First-principles data

## ordered ZrI1.5Br0.5 in P21/m, #11
r²SCAN+rVV10 results
V/N: 31 Å^3/atom